First-principles data

Ba3Pd2Sn2 (Pbcm) / r²SCAN / Ba 5d partial density of states at the Fermi level per eV per Ba atom 0.31 / Pd 4d partial density of states at the Fermi level per eV per Pd atom 0.22 / Sn 5s partial density of states at the Fermi level per eV per Sn atom 0.018 / Sn 5p partial density of states at the Fermi level per eV per Sn atom 0.62
intermetallic La3Mg2Zn9 (Immm) / r²SCAN / La 5d partial density of states at the Fermi level per eV per La atom 1.37 / La 4f partial density of states at the Fermi level per eV per La atom 0.12 / Zn 3d partial density of states at the Fermi level per eV per Zn atom 0.010
intermetallic BaAgSn2 (Cmcm) / r²SCAN / Ba 5d partial density of states at the Fermi level per eV per Ba atom 0.38 / Ag 4d partial density of states at the Fermi level per eV per Ag atom 0.067 / Sn 5s partial density of states at the Fermi level per eV per Sn atom 0.038 / Sn 5p partial density of states at the Fermi level per eV per Sn atom 0.40
intermetallic V2PtGa (P4/mmm) / r²SCAN / V 3d partial density of states at the Fermi level per eV per V atom 1.00 / Pt 5d partial density of states at the Fermi level per eV per Pt atom 0.46 / Ga 4s partial density of states at the Fermi level per eV per Ga atom 0.038 / Ga 4p partial density of states at the Fermi level per eV per Ga atom 0.23
cesium palladium neptunium telluride (CsPdNpTe3) (P2_1/m) / r2SCAN+rVV10 / Pd 4d partial density of states at the Fermi level per eV per Pd atom 0.43 / Np 6d partial density of states at the Fermi level per eV per Np atom 0.12 / Np 5f partial density of states at the Fermi level per eV per Np atom 0.29 / Te 5s partial density of states at the Fermi level per eV per Te atom 0.006 / Te 5p partial density of states at the Fermi level per eV per Te atom 0.27
scandium sulfide (Sc5S7) (C2/m) / r²SCAN / Sc 3d partial density of states at the Fermi level per eV per Sc atom 0.35 / S 3p partial density of states at the Fermi level per eV per S atom 0.024
Ca3WN3 (Cmcm) / r²SCAN / Ca 3d partial density of states at the Fermi level per eV per Ca atom 0.37 / W 5d partial density of states at the Fermi level per eV per W atom 0.81 / N 2p partial density of states at the Fermi level per eV per N atom 0.099
NiPt3 (Pmmn) / r²SCAN / Ni 3d partial density of states at the Fermi level per eV per Ni atom 1.24 / Pt 5d partial density of states at the Fermi level per eV per Pt atom 1.02
ScNbRu2 (Fm-3m) / r²SCAN / Sc 3d partial density of states at the Fermi level per eV per Sc atom 0.064 / Nb 4d partial density of states at the Fermi level per eV per Nb atom 0.14 / Ru 4d partial density of states at the Fermi level per eV per Ru atom 0.11
Sc2Pd8P (Immm) / r²SCAN / Sc 3d partial density of states at the Fermi level per eV per Sc atom 0.44 / Pd 4d partial density of states at the Fermi level per eV per Pd atom 0.17 / P 3p partial density of states at the Fermi level per eV per P atom 0.52
intermetallic Ag6In (R-3) / r²SCAN / Ag 4d partial density of states at the Fermi level per eV per Ag atom 0.043 / In 5s partial density of states at the Fermi level per eV per In atom 0.099 / In 5p partial density of states at the Fermi level per eV per In atom 0.55
Y2Ti2Si2C (I4/mmm) / r²SCAN / Y 4d partial density of states at the Fermi level per eV per Y atom 0.43 / Ti 3d partial density of states at the Fermi level per eV per Ti atom 0.96 / Si 3p partial density of states at the Fermi level per eV per Si atom 0.091 / C 2p partial density of states at the Fermi level per eV per C atom 0.075
tantalum niobium telluride (TaNb5Te12) (C2/m) / r2SCAN+rVV10 / Ta 5d partial density of states at the Fermi level per eV per Ta atom 0.99 / Nb 4d partial density of states at the Fermi level per eV per Nb atom 1.20 / Te 5s partial density of states at the Fermi level per eV per Te atom 0.009 / Te 5p partial density of states at the Fermi level per eV per Te atom 0.24
intermetallic MoPd2Au (P4/mmm) / r²SCAN / Mo 4d partial density of states at the Fermi level per eV per Mo atom 1.05 / Pd 4d partial density of states at the Fermi level per eV per Pd atom 0.34 / Au 5d partial density of states at the Fermi level per eV per Au atom 0.15
intermetallic Zr6RuIn (R-3) / r²SCAN / Zr 4d partial density of states at the Fermi level per eV per Zr atom 1.07 / Ru 4d partial density of states at the Fermi level per eV per Ru atom 0.46 / In 5s partial density of states at the Fermi level per eV per In atom 0.038 / In 5p partial density of states at the Fermi level per eV per In atom 0.35
Na2PuSnS4 (P2/m) / r²SCAN / Pu 6d partial density of states at the Fermi level per eV per Pu atom 0.19 / Pu 5f partial density of states at the Fermi level per eV per Pu atom 0.42 / Sn 5s partial density of states at the Fermi level per eV per Sn atom 0.64 / Sn 5p partial density of states at the Fermi level per eV per Sn atom 0.021 / S 3p partial density of states at the Fermi level per eV per S atom 0.25